First-principles data

GeSiCSn(11-20) surface (P3m1), slab thickness = 7.4 Å by DFT (PBEsol) -> VBM depth below vacuum 4.60 eV
Re3Ir(100) surface (I4/mmm), slab thickness = 5.8 Å by r2SCAN+rVV10 -> work function φ 5.09 eV